Calculated properties

SevenNet-0+D3(BJ) (machine-learned potential) gives a neutral Cu vacancy in palladium copper gallium oxide (PdCuGaO₄) [Imma] (relative to the pure elements, supercell of 28 atoms) an E_form of 1.36 eV.

r2SCAN+SOC gives a neutral Pt vacancy (site 1 of 5) in platinum nickel silicide (Pt₅Ni₃Si₈) [Pm] (relative to the pure elements, supercell of 32 atoms) (remark: doubtful: it includes the strain energy of another functional's geometry) an E_form of 1.96 eV.

r2SCAN+rVV10 gives intermetallic Ir₃Rh₃Al₈ [Pm] (remark: doubtful: it includes the strain energy of another functional's geometry) a heat of formation of -0.93 eV atom⁻¹.

HLE17 gives an ultrathin sheet of cobalt aluminum chloride (CoAlCl₆) [C2] (2-layer) a calculated electronic band gap of 1.86 eV.

HISS gives a (0001) slab of Lu₂O₃ (lutetium oxide) [R3̄c] (4.9 Å thin film) a calculated electronic band gap of 3.69 eV. In the lab, bulk Lu2O3 (cubic, Ia-3) shows a band gap of 5.8 eV.

LDA gives a neutral Ti vacancy in hafnium titanium germanide (Hf₃Ti₂Ge₃) [P6₃/mcm] (32 atoms/cell) a near-Fermi-level density of states (DOS, window half-width ≈ 0.4 eV) of 0.617 states/eV per atom.

HSEsol predicts that intermetallic MoPt₃(110) surface [Pmmm] (4.5 Å thin film) has a near-Fermi-level density of states (DOS, window half-width ≈ 0.2 eV) of 0.557 states/eV per atom.

LDA predicts that a substitutional Zn impurity at the Cu site in tetragonal CuO₂Sr (1 in every 8 substituted) has a near-Fermi-level density of states (DOS, window half-width ≈ 0.4 eV) of 0.172 states/eV per atom.

r2SCAN predicts that a neutral In vacancy (2-fold site) in intermetallic Rh₂ZnIn₅ [P4₂/m] (32 atoms/cell) has a near-Fermi-level density of states (DOS, window half-width ≈ 0.4 eV) of 0.342 states/eV per atom.

HSE06+D3(BJ) gives a neutral S vacancy (site 1 of 3) in S₃Se₅TaW₃ [Pm] (relative to the pure elements, supercell of 24 atoms) (remark: doubtful: it includes the strain energy of another functional's geometry) an E_form of 3.87 eV.

PBEsol+D3 predicts that a (001) slab of cesium mercury gallium telluride (CsHg₂GaTe₄) [I222] (14.1 Å thin film) (remark: doubtful: it includes the strain energy of another functional's geometry) has a surface energy of 0.27 J/m2.

HSE06 predicts that a neutral Al vacancy (site 4 of 4) in Al₃P₂Sb [P4̄m2] (48 atoms/cell) has a calculated largest energy gap near the Fermi level of 0.277 eV and a calculated occupied-unoccupied gap of 0.000 eV.

PBEsol gives a neutral Lu vacancy (site 4 of 4) in Ca3Lu4O9 [R3] (32-atom cell, from the pure elements) an E_form of 12.50 eV.

HISS gives intermetallic Fe₂Co₃Ni₄(100) surface [C2/m] (10.0 Å thin film) (remark: doubtful: the run may have ended in a false, metastable or unconverged electronic or spin state) a near-Fermi-level density of states (DOS, window half-width ≈ 0.2 eV) of 0.175 states/eV per atom, a spin polarization near the Fermi level of 23.86 % and a maximum local spin moment of 3.347 Bohr magnetons.

PBEsol predicts that Nb₂S₃Se₃Ta₂ [Pm] has a speed of sound (longitudinal, polycrystalline) of 4.561 km s⁻¹, a S-wave velocity of the polycrystalline material of 2.591 km s⁻¹ and a θD from elastic constants of 324.9 K.

HSE06 gives a (0001) slab of calcium indium nitride (Ca₃InN₃) [P6₃/m] (7.5 Å thin film) an E_vac − E_CBM of 2.71 eV.

HSE06 gives a (0001) slab of yttrium bismuth oxide (YBiO₃) [R3̄] (19.7 Å thin film) a mean distance to the closest neighbouring atom of 2.216 angstrom, a film thickness (nucleus to nucleus) of 17.44 angstrom and a min. internuclear distance of 2.109 angstrom.

HISS predicts that a substitutional Ca impurity at the Mg site in intermetallic Mg₃RhPd₂Ga₃ [P6̄2m] (1 in every 9 substituted) has a near-Fermi-level density of states (DOS, window half-width ≈ 0.4 eV) of 0.271 states/eV per atom.

MACE-MPA-0 (machine-learned potential) predicts that intermetallic Pd₂AuIn₂ [P4/mbm] (remark: without LO-TO splitting) has a highest Γ-point phonon frequency of 185 1/cm.

PBEsol gives a substitutional Zr impurity at the Nb site in KNbO₃ (potassium niobate) [Amm2] (1 in every 8 substituted) (remark: doubtful) a total spin magnetic moment of the cell of 0.388 Bohr magnetons and a maximum local spin moment of 0.028 Bohr magnetons.

HISS gives intermetallic TiV(001) surface [P4/nmm] (6.4 Å thin film) a near-Fermi-level density of states (DOS, window half-width ≈ 0.2 eV) of 0.715 states/eV per atom.

HSE12 predicts that intermetallic MnCo₄Ni₄ [I4/mmm] has a calculated electronic band gap of 0.00 eV.

PBEsol predicts that the (100) surface of YAgSSe [P21] (12.5 Å film) has a VBM depth below vacuum of 5.35 eV.

r2SCAN gives a (112̄0) slab of manganese nickel gold nitride (Mn₄NiAuN₂) [P6̄m2] (4.2 Å thin film) a near-Fermi-level density of states (DOS, window half-width ≈ 0.2 eV) of 0.346 states/eV per atom, a spin polarization near the Fermi level of -7.60 % and a maximum local spin moment of 3.813 Bohr magnetons.